[r²SCAN] PtSi3As2 [P1, no. 1]: phonon cut-off frequency ν_max = 465 1/cm, maximum ωLO(Γ) = 465 1/cm, mean vibrational frequency = 257 1/cm, Debye temperature θD from the average phonon frequency = 492 K, width of the widest forbidden frequency range between phonon bands = 19 1/cm, energy of zero-point lattice vibrations = 47.7 meV atom⁻¹
[r2SCAN+rVV10] Cs2MnSe2 [Ibam], at 300 K: third-order force as a percentage of the second-order force for classical thermal displacements = 26, four-phonon scattering as a percentage of all scattering of heat-carrying phonons = 11, coherences' conductivity κC as a percentage of total lattice thermal conductivity = 12